[r²SCAN+rVV10] Ag1 Sb2 Ta1 Te6 (space group P-1, #2), no spin: calculated density = 7.30 g/cm3, atomization energy per atom = 3.38 eV per atom, N(E_F) = 0.318 per eV per atom
[r²SCAN] Fe2Se3 (space group C2/c): calculated density = 4.57 g/cm3, atomization energy per atom = 3.68 eV per atom
[GGA-PBEsol] Fe3 Pd1 Sb4 (space group P6_3/mmc, #194): calculated density = 8.98 g/cm3, N(E_F) = 0.65 per eV per atom
[r²SCAN] Co1 P1 V6 (space group Pm-3, #200): calculated density = 6.64 g/cm3, energy above the lowest-energy combination of other phases = 67 meV per atom, atomization energy per atom = 4.90 eV per atom, N(E_F) = 1.32 per eV per atom